First-principles data

r²SCAN+rVV10 with HSE06 band edges gives Fm-3m CdO(100) on P63/mmc WSe2(0001) a ΔE$_{v}$ (film relative to the substrate) of -0.46 eV and a ΔE$_{c}$ (film relative to the substrate) of -1.00 eV.
r²SCAN+rVV10 with HSE06 band edges gives CdS(110) (F$\bar{4}$3m) with a CuAlTe$_{2}$(110) (I$\bar{4}$2d) overlayer a ΔE$_{v}$ (film relative to the substrate) of 1.48 eV.
r²SCAN+rVV10 with HSE06 band edges gives I41/amd In2S3(001) on Ibam Ba2ZnBi2(011) a ΔE$_{v}$ (film relative to the substrate) of -2.32 eV and a ΔE$_{c}$ (film relative to the substrate) of -0.42 eV.
r²SCAN+rVV10 gives Au(001) on HfO2(−111) (baddeleyite structure) a metal–substrate distance of 1.94 Å.
DFT-r2SCAN gives a film of Y$_{3}$Ag on Al$_{2}$O$_{3}$ (remark: a learned potential made the glass; this method failed a lab check: effective work function on HfO₂) an effective work function of the metal on the dielectric of 3.508 eV.
r²SCAN+rVV10 predicts that W(110) on HfSiO4(101) (zircon structure) (remark: this method failed a lab check: a work of adhesion's change between two substrates) has a work of separation of 1.76 J m-2, an interfacial work of adhesion (bounded above by 2γ of the metal) of 1.76 J m-2 and a Young's contact angle of 123 degrees.
r²SCAN+rVV10 with HSE06 band edges predicts that P63/mmc Nb2AlC(0001) on I-42m Cu2ZnGeSe4(101) (remark: this method failed a lab check: a barrier's change between two metals on one substrate) has an electron Schottky barrier of -0.12 eV and a hole Schottky barrier of 0.91 eV.
r²SCAN+rVV10 with HSE06 band edges predicts that a TiSi(110) (Pnma) contact to Cu$_{2}$O(110) (Pn$\bar{3}$m) (remark: this method failed a lab check: a barrier's change between two metals on one substrate) has an electron Schottky barrier of 0.82 eV and a hole Schottky barrier of 1.13 eV.
r²SCAN+rVV10 with HSE06 band edges predicts that ZnSnAs$_{2}$(110) (I$\bar{4}$2d) with an AlInP$_{2}$(112) (P$\bar{4}$m2) [zincblende (110)] overlayer, coincidence cell 3 (remark: not checked against measurements) has a ΔE$_{v}$ (film relative to the substrate) of -0.87 eV and a ΔE$_{c}$ (film relative to the substrate) of 0.67 eV.
r²SCAN+rVV10 gives Ta$_{2}$C(10$\bar{1}$0) (P$\bar{3}$m1) on a PbPo(100) (Fm$\bar{3}$m) substrate a shortest film–substrate distance of 2.50 Å and an interfacial dipole energy of -0.14 eV.
r²SCAN with HSE06 band edges predicts that Ti$_{2}$AlC/InP(001) (remark: this method failed a lab check: a barrier's change between two contacts on one III–V crystal; this method failed a lab check: a barrier's change between two nitrides or other such compounds on Si or Ge) has an electron Schottky barrier of 0.19 eV and a hole Schottky barrier of 1.15 eV.
r²SCAN+rVV10 gives Fm-3m NdTe(100) on P41212 SiO2(001) a shortest film–substrate distance of 2.18 Å.
r²SCAN+rVV10 gives TaN(100) (Fm$\bar{3}$m) on a Ca$_{4}$As$_{2}$O(001) (I4/mmm) substrate a shortest film–substrate distance of 2.63 Å and an interfacial dipole energy of 0.52 eV.
r²SCAN+rVV10 predicts that P31c Si3N4(10-10) on Pnma CaZrO3(100) has a work of separation of 3.90 J m-2, a shortest film–substrate distance of 1.63 Å and an interfacial dipole energy of 3.88 eV.
r²SCAN+rVV10 gives CuBr(110) (F$\bar{4}$3m) on a Si(110) (Fd$\bar{3}$m) substrate a work of separation of 1.35 J m-2, a shortest cross-interface distance d$_{min}$ of 2.20 Å and a dipole at the interface of -0.49 eV.
r²SCAN+rVV10 with HSE06 band edges predicts that AlGaN$_{2}$(100) (Pmc2$_{1}$) [wurtzite (11-20)] with a BaSiN$_{2}$(010) (Cmce) overlayer has a ΔE$_{v}$ (film relative to the substrate) of 2.07 eV and a ΔE$_{c}$ (film relative to the substrate) of 1.82 eV.